Simulation summary

Cu (space group Fm3̄m, No. 225), pair of substitutional Al and Cl atoms on the Cu sublattice, 108-site supercell, 2.94 Å apart, on lattice sites 2.53 Å apart, sharing no host neighbours by RPBE on rescaled r2SCAN geometries (remark: the same calculation in r2SCAN missed its lab check on indium's pairs in Cu and Ag) => binding energy of the complex (positive if association is favoured) -0.078 eV